First-principles data

AuSn8Sb in C222 ((100) in-plane biaxial strain of +1.5%) was studied in GGA-PBE, where its longest Sn bond length in the first coordination shell equals 3.410 Å and its out-of-plane strain ε⊥ for the (100) orientation equals -1.647 %.
Within PBE+D3(BJ), PbTiCSn in Pmm2 (P = 3 GPa) is found to have a longest Sn bond length in the first coordination shell of 2.131 Å and a (V − V0)/V0 of -3.978 %.